First-principles data

* TiNb$_2$Al$_9$ (C2/m): LDA volume 15.3 Å³/atom
* WSSe (Cm), 2D form, layer count 1: HSE06@PBE electron affinity 3.29 eV
* Ba$_4$GeBr$_4$ (P$\bar{4}$3m), point defect $\mathrm{S_{Br}}$ (site 2 of 2), 25% S doping: PBEsol (remark: doubtful) largest spin moment on one atom 0.427 μB
* cubic GaP, neutral point defect $\mathrm{Ga_{P}}$, P-rich limit, 32-atom supercell: r2SCAN formation energy 4.07 eV